Simulation summary

Q: What does r²SCAN+D3(BJ)-ATM give for the SrCa<sub>5</sub>S<sub>6</sub> (010) surface [C2/m] (18.1 Å film)?
A: The specific surface energy is 1.19 J/m^2.

Q: What does PBEsol give for a neutral vanadium vacancy (Vac<sub>V</sub>) (site 3 of 3) in ordered V<sub>3</sub>W<sub>0.5</sub>Mo<sub>0.5</sub> [P4/mmm] (32-atom cell, from the pure elements)?
A: The defect formation enthalpy ΔH<sub>f</sub> is 2.96 eV.

Q: What does RS-DDH give for I substituting for Se (I<sub>Se</sub>) (site 3 of 3) in Tl<sub>2</sub>SiSe<sub>3</sub> [P-1] (5.56% I) (remark: doubtful)?
A: The calculated largest E<sub>g</sub> near the Fermi energy is 1.247 eV.
Experiment gives undoped Tl2SiSe3 (phase not stated) a band gap of 2.1 eV.

Q: What does r2SCAN give for the CaNbO<sub>4</sub> (110) surface [P-1] (11.2 Å film)?
A: The specific surface energy is 0.63 J/m^2.

Q: What does r2SCAN give for Hf<sub>2</sub>ZrFe<sub>6</sub>Al<sub>3</sub> [Immm] (remark: doubtful: the cells may be in different spin or electronic states, so their differences needn't come from the stated change)?
A: The electronic DOS in a window of about ±0.4 eV centered on the Fermi energy is 0.899 states/eV per atom, the spin polarisation in the vicinity of the Fermi level is -40.77 %, the maximum local spin moment is 2.466 μ_B and the mixing enthalpy with respect to Fm-3m HfFe<sub>2</sub>Al and Fm-3m ZrFe<sub>2</sub>Al is 0.277 meV/atom.

Task: estimate the LDA result for Pt substituting for Si in chalcopyrite ZnSiP2 [I-42d] (1 in 10) (remark: doubtful: it includes the strain energy of another functional's geometry).
Answer: substitution energy E<sub>sub</sub> 1.55 eV

Q: What does BLYP give for the ordered Ge<sub>0.5</sub>Si<sub>2.5</sub>C (11-20) surface [P3m1] (8.4 Å film) (remark: doubtful: the gap is so narrow that the bands may be crossed or inverted)?
A: The calculated bandgap energy is 0.04 eV.

Q: What does PBEsol give for Fe substituting for Rh (Fe<sub>Rh</sub>) in Rh<sub>6</sub>B<sub>2</sub>Sn<sub>3</sub>Bi<sub>2</sub> [P-62m] (1 in 12)?
A: The electronic DOS in a window of about ±0.4 eV centered on the Fermi energy is 0.438 states/eV per atom.

Task: estimate the B3PW91 result for Li substituting for Zr in c-Zr3N4 [I-43d] (1 in 12) (remark: doubtful).
Answer: calculated largest E<sub>g</sub> near the Fermi energy 1.615 eV, net μ<sub>spin</sub> per cell 0.250 μ_B and maximum local spin moment 0.024 μ_B
In the lab, undoped Zr3N4 (cubic Th3P4 type, I-43d) shows a band gap of 1.6 eV (direct; spectroscopy combined with theory, soft X-ray spectroscopy).

Q: What does PBEsol give for a neutral Te vacancy (V<sub>Te</sub>) (next to 6 Sn) in InSn<sub>3</sub>Te<sub>4</sub> [P4/mmm] (32-atom cell, from the pure elements)?
A: The defect formation enthalpy ΔH<sub>f</sub> is 1.86 eV.

Q: What does LDA give for Pd substituting for Rh (Pd<sub>Rh</sub>) in MgScRhZn [F-43m] (1 in 8)?
A: The electronic DOS in a window of about ±0.4 eV centered on the Fermi energy is 0.613 states/eV per atom.

Q: What does OFR2 give for As substituting for O (As<sub>O</sub>) (1-fold site) in tetragonal lead titanium oxide [P4mm] (1 in 18)?
A: The net μ<sub>spin</sub> per cell is 1 μ_B and the maximum local spin moment is 0.255 μ_B.